Task: estimate the DFT (PBEsol) result for the (11-20) surface of CoAg (P3m1) (6.7 Å film).
Answer: workfunction 4.4 eV

Task: estimate the DFT (PBEsol) result for manganese substituting for cobalt (Mn_Co) (5-fold site) in orthorhombic La2RhCo3As4 (No. 21) (substituted fraction x = 1/9).
Answer: DOS within ~0.4 eV of EF 0.684 states/eV per atom, spin polarisation near the Fermi level -4.81 %, net spin magnetisation per cell 4.297 Bohr magnetons and maximum local spin moment 1.790 Bohr magnetons

Task: estimate the HSE06 hybrid DFT result for a neutral La vacancy (12-fold site) in LaAuAl (Imm2) (24-atom cell).
Answer: DOS within ~0.4 eV of EF 0.492 states/eV per atom

Q: What does r2SCAN meta-GGA give for tetragonal FeRhAl2 (No. 123)?
A: The formation energy is -0.7 eV/atom.

Task: estimate the HSE06 hybrid DFT result for the orthorhombic Ca2Pt2Sn (100) surface (No. 71) (6.7 Å thick film) (remark: doubtful).
Answer: DOS within ~0.2 eV of EF 0.479 states/eV per atom

Task: estimate the r2SCAN meta-GGA result for the tetragonal TaPd2 (001) surface (No. 139) (16.7 Å thick film).
Answer: DOS within ~0.2 eV of EF 0.549 states/eV per atom

Q: What does r2SCAN meta-GGA give for Au substituting for Cu in Y3Cu (P4/mmm) (25% Au)?
A: The DOS within ~0.4 eV of EF is 1.281 states/eV per atom.

Task: estimate the MACE-MPA-0 (machine-learned potential) result for monoclinic Zr2Ti2Te3Se4S (No. 6) (remark: doubtful: it includes the strain energy of another functional's geometry).
Answer: formation energy -1.1 eV/atom

Task: estimate the HSE06 hybrid DFT result for zinc substituting for cadmium (Zn_Cd) in rhombohedral MgCdHg2Te4 (No. 160) (substituted fraction x = 1/4).
Answer: calculated largest Eg near the Fermi energy 0.736 eV and calculated E_gap (HOMO-LUMO) 0.736 eV

Task: estimate the DFT (PBEsol) result for a neutral missing indium atom (v_In) (site 1 of 5) in tetragonal Ba2AgIn7 (No. 115) (30 atoms/cell).
Answer: DOS within ~0.4 eV of EF 0.432 states/eV per atom

Q: What does HSE06 hybrid DFT give for tetragonal Cd2SeTe (No. 129)?
A: The DOS within ~0.2 eV of EF is 0.129 states/eV per atom.

Task: estimate the r²SCAN+rVV10 result for orthorhombic CoPTe (No. 61).
Answer: electron band mass 1.23 m_e

Task: estimate the DFT-LDA result for the tetragonal Hg2SiTe4 (101) surface (No. 121) (16.7 Å thick film).
Answer: EA 4.6 eV

Q: What does r²SCAN+SOC give for silver substituting for magnesium (Ag_Mg) (10-fold site) in monoclinic BaMg9Al3 (No. 12) (substituted fraction x = 1/36) (remark: doubtful: it includes the strain energy of another functional's geometry)?
A: The substitutional energy is -0.5 eV.

Task: estimate the r2SCAN meta-GGA result for tetragonal BaAl2Si2 (No. 139) (remark: doubtful: it includes the strain energy of another functional's geometry).
Answer: formation energy -0.3 eV/atom

Task: estimate the PBEsol+D3 result for Sb substituting for Te in a sheet of Li2TeI6 (1 in 7).
Answer: EA 6.0 eV

Task: estimate the r2SCAN meta-GGA result for orthorhombic MgZn4S4Se (No. 44).
Answer: formation energy -1.1 eV/atom

Q: What does EAM (force field) give for Co3PdNi2 (P3m1)?
A: The c44 is 57.48 GPa, the Hill-averaged Poisson ratio is 0.337, the polycrystalline P-wave velocity is 5.261 km s⁻¹, the transverse acoustic velocity vT in polycrystalline form is 2.609 km s⁻¹ and the ΘD (elastic) is 382.5 K.

Task: estimate the HSE06 hybrid DFT result for monoclinic Sc3Au2Al4 (No. 12).
Answer: calculated bandgap 0.0 eV

As measured, Fe (Fm-3m) has an ordered moment of 0.7 μB (fcc, for Fe, metastable fcc phase).
Task: estimate the WC result for fcc Fe (Fm-3m).
Answer: DOS within ~0.4 eV of EF 1.383 states/eV per atom, spin polarisation near the Fermi level -40.31 % and maximum local spin moment 2.612 Bohr magnetons

Task: estimate the v2-sregTM result for hexagonal Hf3B2Bi (No. 194) (remark: doubtful).
Answer: DOS within ~0.4 eV of EF 0.405 states/eV per atom

Task: estimate the SOGGA result for a sheet of CuSO4.
Answer: ionisation energy 7.0 eV

Q: What does r2SCAN meta-GGA give for the (11-20) surface of YHf2N3 (P-3m1) (8.1 Å film)?
A: The DOS within ~0.2 eV of EF is 0.299 states/eV per atom.

Q: What does HSE06+D3(BJ) give for an isolated sheet of monoclinic HfPtSe2Te2 (No. 8) (1-layer-thick film)?
A: The calculated min. direct gap is 1.175 eV.